Simulation summary

We ran DFT-LDA on Sr₂Mn₂OTe₂F₂ [I4/mmm] (lattice parameters set to Sr₂Mn₂OSe₂F₂ values) and found that its magnetization M is 0.0 μ_B/atom.

We ran r²SCAN on NiGa2Se4 [I-42m] and found that its magnetization M is 0.0 μ_B/atom.

We ran HSE on Ti₂Au₄Ni₂B [I4/mmm] and found that its magnetization M is 0.5 μ_B/atom.

When CaRu₂S₂O₄ [C2] is calculated with PBEsol+SOC, the magnetization M is 0.0 μ_B/atom.

We ran r2SCAN+rVV10 on Co₃PtN [Pm-3m] and found that its magnetization M is 1.1 μ_B/atom.

We ran optB88-vdW+U on NiGa2S4 [C2/m] (-4.5% uniaxial strain along [010], other dimensions held) and found that its magnetization M is 0.0 μ_B/atom.

We ran GGA-PBEsol on Ba₂SrMn₂O₈ [R-3m] (+1.5% biaxial strain parallel to (0001), zero out-of-plane strain) and found that its magnetization M is 0.3 μ_B/atom.

We ran r2SCAN+rVV10 on CoAg5 [Cmmm] (remark: not the ground state) and found that its magnetization M is 0.3 μ_B/atom.

We ran r²SCAN on Mn₂Co₃Al [Cmmm] (+0.75% equibiaxial strain in (100)) and found that its magnetization M is 1.3 μ_B/atom.

When Ba₂RuTaO₆ [Fm-3m] is calculated with PBEsol+U+SOC, the magnetization M is 0.1 μ_B/atom.

We ran PBEsol+U+SOC on Cs₂PuCl₆ [P-3m1] and found that its magnetization M is 0.4 μ_B/atom.

We ran r²SCAN on CaMnC2O6 [R-3] and found that its magnetization M is 0.5 μ_B/atom.